Calculated properties

AlAuNi<sub>2</sub> (space group Pmmn) was studied in r²SCAN, where its spectral extent of optical hyperbolicity equals 0.00 eV and its mean imaginary dielectric constant ε₂ due to interband transitions at wavelengths of 800 to 2500 nm equals 33.
Al<sub>10</sub>NiLa<sub>2</sub> (space group I4/mmm) was studied in r²SCAN, where its spectral extent of optical hyperbolicity equals 0.00 eV and its mean imaginary dielectric constant ε₂ due to interband transitions at wavelengths of 800 to 2500 nm equals 41.
Within r²SCAN, Rh<sub>2</sub>CoSc<sub>3</sub> (space group P4/mmm) is found to have a spectral extent of optical hyperbolicity of 0.00 eV and a mean imaginary dielectric constant ε₂ due to interband transitions at wavelengths of 800 to 2500 nm of 37.
Within r²SCAN, Al<sub>3</sub>IrCa<sub>2</sub> (space group R-3m) is found to have a spectral extent of optical hyperbolicity of 0.00 eV and a mean imaginary dielectric constant ε₂ due to interband transitions at wavelengths of 800 to 2500 nm of 35.